Q: What does r²SCAN+rVV10 give for antipolar orthorhombic (Pbca) HfO2 doped with 6.25 cat.% Ti (lattice-matched to the polar phase's (111) plane under -3% biaxial strain, own minimum-energy orientation, cation disorder from a single Hf30Ti2O64 SQS)?
A: The effective CN of Ti is 6.4, the d_mean(Ti), bond length is 2.018 angstrom, the effective CN of Hf is 6.8, the d_mean(Hf), bond length is 2.110 angstrom, the effective CN of O is 3.4 and the d_mean(O), bond length is 2.101 angstrom.

Q: What does LAK on r²SCAN geometries give for an O atom (bonded to 2 In and 2 Zn; 2.70 Å from the defect) at an O vacancy holding one H (charge +1; as H on metal; the missing O was bonded to 2 In, 1 Ga and 1 Zn; nearest metals Zn at 2.1 Å, Ga at 2.2 Å, In at 2.6 Å, In at 2.7 Å and Ga at 3.3 Å) in amorphous InGaZnO4 of low density (4.75 g/cm³) (remark: such values missed their lab check; a learned potential made the glass)?
A: The nuclear quadrupole coupling constant C_Q of ¹⁷O is -3.21 MHz.

Task: estimate the r²SCAN ΔSCF result for an O atom (neighbours Ga at 1.94 Å (which has 4 O), Zn at 2.06 Å (5 O), In at 2.07 Å (6 O), In at 2.23 Å (5 O)) in amorphous multicomponent oxide with In, Ga and Zn cations in a mole ratio of 2:1:1 (quenched, defect-free, sample ID 4) (remark: not checked against measurements; a learned potential made the glass).
Answer: O 1s BE shift vs. mean O BE of the defect-free film 0.13 eV

Task: estimate the r²SCAN on r²SCAN+rVV10 geometries result for a C atom (in a molecule with no bond to the surface; bonded to 2 H, O and C) of intact adsorbed EtOH on hydroxylated α-Al2O3(0001) (15.3 bridging OH/nm²) (surface concentration Γ = 0.73 nm⁻²).
Answer: ground-state QTAIM charge of C 0.59 e, net Bader charge of the core-ionized carbon atom, core-hole charge included -0.55 e and extra electrons in the adsorbate's Bader volumes with the core hole relative to the ground state (overestimate of charge transfer) 0.08

Q: What does r²SCAN+rVV10 give for the reaction GaCl3(g) → GaCl2* + Cl* (dissociative adsorption; GaCl2 goes to the Si rest atom and Cl to the Si adatom) at an adatom and the nearest rest atom (bare Si and bare Si) on clean Si(111)-2×2 adatom surface (1.54 nm² slab cell) (remark: not checked against measurements)?
A: The reactant adsorption energy (negative if bound) is -2.19 eV and the energy change on going from the separated reactants to the product is -2.53 eV.

Task: estimate the ωB97M-V/C-PCM//B3LYP-D4 result for NH3-assisted hydrolysis of the Si–N bond in the silicon nitride cluster model SiF3-N(SiH3)2 in aqueous solution (associative alternative to the lowest reaction path identified, at 1 M etchant with 3 more explicit waters) (remark: this method missed its lab check; ωB97M-V's Si-N barriers are far below those from measured etch rates).
Answer: activation free energy at 25 °C (largest rise from the reactants or any earlier minimum) 56.2 kJ/mol

Q: What does LAK on r²SCAN geometries give for an O atom (bonded to 4 Zn; 2.49 Å from the defect) at interstitial H (charge -1; as H on metal; nearest metals Zn at 1.6 Å, Zn at 1.9 Å, Zn at 2.4 Å, Zn at 2.4 Å and Zn at 2.9 Å) in a-InZnO (In:Zn = 1:5) (remark: such values missed their lab check; a learned potential made the glass; usually not the lowest form at this charge)?
A: The nuclear quadrupole coupling constant C_Q of ¹⁷O is 0.94 MHz.

Q: What does HISS give for a Si dangling bond (backed by three O) with added CH3 near the interface of SiO2 on Si(001) (a-SiO2 side of interface 1, d = 3.1 Å) (remark: one site in one model; the site was built around H, so may be tight; a lower structure may be missing; not checked against measurements)?
A: The passivation reaction energy (negative if exothermic) exchanging atoms with graphite and H2 molecules (Fermi level at mid-gap of Si) is -3.26 eV and the defect passivation energy with CH4 as the reactant and 1/2 H2 as the byproduct (Fermi energy at the center of the silicon bandgap, negative if exothermic) is -1.80 eV.

Task: estimate the scalar-relativistic r²SCAN result for the H + In system (two neutral atoms in free space) (most stable electronic state found within the spin-unrestricted approach).
Answer: Nα − Nβ at R = 1.2 Å 0.00, Nα − Nβ at R = 1.3 Å 0.00 and Nα − Nβ at R = 1.4 Å 0.00

Q: What does HISS give for an O vacancy holding two H in amorphous Ga-Zn oxide (Ga:Zn = 2:1) (mean over sites) (remark: a learned potential made the glass; not checked against measurements)?
A: The (+2/0) CTL below the CBM is 0.44 eV and the thermodynamic transition level ε(+2/0) measured downwards from the CBM, after any downhill hop in each charge state is 0.52 eV.

Q: What does rev-vdW-DF2 give for the reaction Ir(acac)(CO)2* → Ir(CH3C(O)CHC(CH2)O)(CO)2* + H* on Al/Ir-terminated IrAl(110) (acac: acetylacetonate) (remark: this method missed its lab check)?
A: The reaction barrier measured from the adsorbed reactant is 0.75 eV and the energy of the activated complex relative to the reactant in the gas phase is -1.97 eV.

Task: estimate the HSE result for BaPt in P6_3/mmc (geometry optimized at the r²SCAN level).
Answer: ρ₀λ product along a (constant mean free path approximation) 51.6 ×10⁻¹⁶ Ω m², ρλ along the c axis at constant λ 56.0 ×10⁻¹⁶ Ω m² and product of bulk resistivity and electron mean free path ρ0λ (constant λ, conductivity averaged over directions) 53.0 ×10⁻¹⁶ Ω m²

Task: estimate the r²SCAN + Boltzmann transport with a constant mean free path result for ullmannite nickel antimonide sulfide (geometry optimized at the r²SCAN level) (remark: this method missed its lab check; the mean Hall coefficient's sign depends on the scattering that is assumed; may not be converged; the bands' parts of the mean Hall coefficient nearly cancel, so unequal scattering could change even its sign).
Answer: low-field ordinary Hall constant at 295 K (positive if hole-like) 4.86 ×10⁻¹⁰ m³/C

Q: What does one-shot HSE06 on r²SCAN+rVV10 orbitals and geometries give for a freestanding ZrO2 membrane with (101) faces and 8 cation layers, derived from the polar oIII polymorph (Pca2_1) (polar axis along c, under +1.5% biaxial strain, clean surfaces) (remark: this method missed its lab check; it may have no barrier to the lower form; only metastable; the k-mesh can miss a band edge)?
A: The ionization energy from the bulk VBM at the positive polar surface is 6.61 eV and the IP (bulk VBM, P⁻ surface) is 7.87 eV.

Q: What does r²SCAN-D4//rev-vdW-DF2 give for solid Cu2(iPr-amd)2 (molecular crystal, sp. gr. C2/c, Z(primitive) = 4) (remark: the same calculation in rev-vdW-DF2 missed its lab check on differences between like compounds; melting and decomposition are ignored; this method overstates metal-organics' vapor pressures, on average over tenfold; a very soft mode may overstate the entropy and pressure)?
A: The log10(p_vap/Pa) at 25 °C is -4.9, the log10(p_vap/Pa) at 150 °C is 1.8, the log10(p_vap/Pa) at 200 °C is 3.5, the log10(p_vap/Pa) at 250 °C is 4.8 and the T_sub(P_vap = 1 Torr) is 432 K.

Task: estimate the HISS result for interstitial O near the interface of amorphous SiO2 on amorphous InGaZnO4 (1.7 Å into the amorphous InGaZnO4 from interface 2, bonded to 1 O at charge +2, bonded to 1 Ga + 1 In + 1 Zn at charge -2) (remark: one site in one model; the glass itself may hold the carrier; not converged with the cell's size; the same calculation in HSE06 missed its lab check).
Answer: thermodynamic transition level ε(+2/+1) relative to the valence band maximum of amorphous InGaZnO4 0.72 eV and thermodynamic transition level ε(0/-2) relative to the valence band maximum of amorphous InGaZnO4 2.66 eV

Task: estimate the RPBE result for F migration by the interstitial mechanism in Ni in Fm-3m (path: the lowest for long-range travel) (remark: a loosely converged saddle; it may have changed its form; this method missed its lab check).
Answer: lowest migration barrier over all orientations under +2% biaxial strain in the (111) plane 0.485 eV

Q: What does PBE0-D3(BJ) on r²SCAN+rVV10 geometries give for the reaction Si-O + NH3 → Si-NH2 + H-O of one molecule with one Si-O bond in Si36F8O68 model of FSG (SiOF) containing 7 atom % F (averaged over 3 representative bonds) (remark: barely checked against measurements; the glass is a bond-switching model; probably about 0.2 eV too low, to judge by coupled cluster on molecules)?
A: The ETS (vs. free gas + empty glass) is 1.52 eV.

Q: What does HSE06-D3(BJ)//r²SCAN+rVV10 with a CCSD(T) cluster correction give for the reaction O-MoCl4* + H2O → O-MoCl3(OH)* + HCl (co-reactant's ligand exchange; following O-H* + MoCl5 → O-MoCl4* + HCl; the grafted Mo is bonded to one O of the surface) on α-cristobalite SiO2(101) surface with a single-silanol density of 4.9 nm⁻² (1.63 nm² slab cell) (remark: r2SCAN+rVV10 missed its lab check on barriers; a lower path may exist)?
A: The energy barrier measured from the adsorbed state is 1.12 eV, the transition-state energy relative to the separated reactants is 0.10 eV, the activation energy of the reverse reaction starting from the adsorbed products is 0.38 eV and the energetic span of the reaction path, desorption included (largest rise from any state to a later one) is 1.16 eV.

Q: What does r²SCAN+rVV10 give for a (001)-oriented SrMoO3/P4mm-BaTiO3/SrMoO3 heterostructure with SrO-terminated electrodes under short-circuit boundary conditions (17 cation planes thick, ending in TiO2, cubic perovskite SrMoO3 strained to fit the film, abrupt single-domain model, at the interface that the polarization points toward) (remark: not checked against measurements)?
A: The number of contacts per unit area between film Ti and electrode O atoms is 6.4 per nm², the shortest distance from a film titanium atom to an electrode oxygen atom is 1.90 angstrom, the average Ti(film)–O(electrode) contact distance is 1.90 angstrom, the number of contacts per unit area between film O and electrode Sr atoms is 25.4 per nm², the shortest distance from a film oxygen atom to an electrode strontium atom is 2.71 angstrom and the average O(film)–Sr(electrode) contact distance is 2.71 angstrom.

Task: estimate the ωB97M-V//ωB97X-D3(BJ) result for the gas-phase dissociation AlMe2Br⁺ → AlMe2 + Br⁺ (remark: not checked against measurements).
Answer: 0 K dissociation energy 6.86 eV

Q: What does r²SCAN give for S on O's site next to a vacancy of O in bixbyite In2O3 in Ia-3 (in the lowest form on its migration path) (remark: a rival form or path lies close; not checked against measurements)?
A: The Ω_rel for q = +2 with EF at the valence-band maximum is 11.7 Å3 and the trace of the relaxation volume tensor for q = +2, EF at the CBM is 22.5 Å3.

Task: estimate the LAK on r²SCAN geometries result for an In atom (bonded to 5 O; to 4 O without the defect; 3.20 Å from the defect) at an O vacancy (charge +2; the missing O was bonded to 3 In; nearest metals In at 2.3 Å, In at 2.5 Å, In at 3.0 Å, In at 3.2 Å and In at 3.5 Å) in amorphous multicomponent oxide with In, Ga and Zn cations in a mole ratio of 10:1:1 (remark: such values missed their lab check, which had only other elements; a learned potential made the glass).
Answer: indium-115 quadrupolar coupling C_Q 242 MHz

Q: What does r²SCAN give for interstitial H in zinc-blende CdTe in F-43m (in its lowest form at each charge) (remark: not checked against measurements)?
A: The min eig(Pij), elastic dipole tensor, q = -1, EF − E_VBM = 0 (positive for expansion) is -1.7 eV, the middle eigenvalue of the elastic dipole tensor, charge state -1, EF at the valence band maximum (positive for lattice expansion) is 0.0 eV and the largest principal value of the elastic dipole tensor in charge state -1 with the Fermi level at the VBM (positive for lattice expansion) is 1.1 eV.

Q: What does rev-vdW-DF2 give for atomic phosphorus adsorbed as a layer on Al-terminated θ-CuAl2(001) (simulation cell of 1.46 nm² in the surface plane) (remark: not checked against measurements)?
A: The average formation energy per adsorbate at a coverage of 0.7 nm⁻², relative to gas-phase PH3 and H2 is -1.46 eV.

Task: estimate the ωB97M-V//ωB97X-D3(BJ) result for gaseous PF2Cl (name: chlorodifluorophosphine).
Answer: P 3p AO contribution to the excess-electron MO (optimized anion) 76 %, F 2p AO contribution to the excess-electron MO (optimized anion) 13 %, Cl 3p AO contribution to the excess-electron MO (optimized anion) 10 % and r.m.s. radius of the attached electron's orbital in the geometry-optimised anion 1.6 angstrom

Q: What does r²SCAN-D4//ωB97X-D3(BJ) give for the gas-phase ion-pair formation e⁻ + PH2(OiPr) → PH(OiPr)⁺ + H⁻ + e⁻ (remark: not checked against measurements)?
A: The thermochemical threshold Eth(0 K) is 10.13 eV.

Task: estimate the scalar-relativistic r²SCAN result for an isolated pair of neutral Hg and Pb atoms (lowest electronic state found, head-on collision, by centre-of-mass energy) (remark: not checked against measurements; lacks spin-orbit coupling, which matters here).
Answer: distance of closest approach r0 at E = 1 eV 2.269 angstrom, distance of closest approach r0 at E = 3 eV 2.103 angstrom, distance of closest approach r0 at E = 10 eV 1.864 angstrom, distance of closest approach r0 at E = 30 eV 1.617 angstrom and distance of closest approach r0 at E = 100 eV 1.336 angstrom

Task: estimate the CCSD(T)//PBE0-D3(BJ) result for the gas-phase reaction HfCpMe3 → HfCpMe2 + Me (remark: not checked against measurements).
Answer: reaction enthalpy for bond cleavage at 298 K 326.2 kJ/mol

Task: estimate the r²SCAN+rVV10//rev-vdW-DF2 result for NbCl5 (niobium(V) chloride) in C2/m (remark: not checked against measurements; has imaginary modes).
Answer: harmonic formation enthalpy at 298 K relative to solid Nb and gaseous Cl2 at 1 bar -1.560 eV/atom

Task: estimate the ωB97M-V/SMD//B3LYP-D4 with 12 explicit outer waters plus a DLPNO-CCSD(T) correction found without them result for GeF(OH)3(H2O) + HF = GeF2(OH)2(H2O)2 (aqueous) (remark: not checked against measurements, and ωB97M-V/SMD's mean absolute error on binding constants is 1.8 log units).
Answer: log K value for the reaction at 25 °C -1.9

Q: What does harmonic transition-state theory on optB88-vdW//rev-vdW-DF2 give for the decomposition of chemisorbed or physisorbed CH2CH to surface-bound CH2C and H on Ni/Si-terminated NiSi(111) (remark: the same calculation in rev-vdW-DF2 missed its lab check on barriers)?
A: The log10(kf/s⁻¹) at 200 °C is -6.8, the log10(kf/s⁻¹) at 300 °C is -3.3, the log10(kf/s⁻¹) at 400 °C is -0.8 and the log₁₀(k_−1/s⁻¹), reverse step, per site with θ = 1 for each reacting adsorbate, T = 300 °C is -0.5.